Simulation summary

## triclinic Ba3Si2B6O16 (P-1), V_O, site 2i at 0.37 0.95 0.2, in the growth that favours it most
r2SCAN with HSE06 band edges results
remark: further charges may be stable
formation energy with Fermi level at valence band top (charge +2): -5.16 eV
formation energy with Fermi level at valence band top (charge +1): -1.29 eV
formation energy with Fermi level at valence band top (charge 0): 1.81 eV

## Na4Ge2Se5 (P-1), (123) surface, ending in 0.5 Se (out of Na4Se5) over Ge, Na4Se4.5 (out of Na4Se5) and Ge, from the bulk band edges
r2SCAN+rVV10 results
electron affinity: 3.66 eV